DFT results

According to r2SCAN on HSE06 geometries, the gallium-hydrogen pair (Ga_Si–H_i) in 4H-silicon carbide (4H polytype, charge -1, spin 1/2, on the quasi-cubic site of Si, about Cs symmetry, nucleus: Si with 4 C at 1.88 to 1.89 Å, 3.97 Å from the atom with the most spin) (remark: this charge is never the stable one; the isotropic part lacks core polarization) has an isotropic ²⁹Si hyperfine coupling a of -32.2 MHz and an axial ²⁹Si hyperfine coupling b (A∥ = a + 2b) of -3.27 MHz. At the HSE level, As on Si's site next to S on Si's site in diamond cubic Si in Fd-3m (charge 0, spin 1/2, about Cs symmetry, nucleus: Si with 1 S at 2.28 Å and 3 Si at 2.33 to 2.36 Å, 3.95 Å from the atom with the most spin) (remark: the cell is far too small for this state; the isotropic part lacks core polarization) shows an isotropic ²⁹Si hyperfine coupling a of -23.4 MHz and an axial ²⁹Si hyperfine coupling b (A∥ = a + 2b) of -7.79 MHz.